Calculations on chlorine atoms randomly occupying copper lattice sites in Cu in Fm-3m, cubic (12.0 defects per 100 lattice sites) with r²SCAN on PBEsol geometries (remark: the lattice partly rebuilt itself on relaxing; a cell changed shape, which a film might not allow) yield a rough proportion of the projected density of states (PDOS) at the Fermi energy due to copper of 94 % and a rough proportion of the projected density of states (PDOS) at the Fermi energy due to chlorine of 6 %.
Calculations on tungsten atoms randomly occupying aluminum lattice sites in Al in Fm-3m, cubic (5.8 defects per 100 lattice sites) with r²SCAN on PBEsol geometries yield a rough proportion of the projected density of states (PDOS) at the Fermi energy due to aluminum of 57 % and a rough proportion of the projected density of states (PDOS) at the Fermi energy due to tungsten of 43 %.